compound; case; theory; remark; ΔEa,app (covered − clean), with gas-phase reference states [eV]
reaction Ir(EtCp)(chd)* → Ir(EtCp)* + chd* on Ir(111) precovered with 1.2 (EtCp) per nm²; 1.61 nm² cell, chd: 1,3-cyclohexadiene; RPBE//rev-vdW-DF2; "the clean surface's value is doubtful; it binds differently on the clean surface"; 3.17
decomposition of HCOOH* to CHOH* + O* over Mo(110) in the presence of coadsorbed cyclopentadienyl (Cp) at 2.3 nm⁻²; surface cell area 1.75 nm²; RPBE//rev-vdW-DF2; "the barrier may be too high, as the path starts above the reactants' lowest state; the clean surface's cell may differ in width"; 0.31